First-principles data

fcc Au (100)/stannite Ag2ZnSnS4 (001) interface / r2SCAN+rVV10 with HSE06 band edges (remark: this method failed a lab check: a barrier's change between two metals on one substrate) / electron barrier: 0.451 eV / hole barrier: 0.873 eV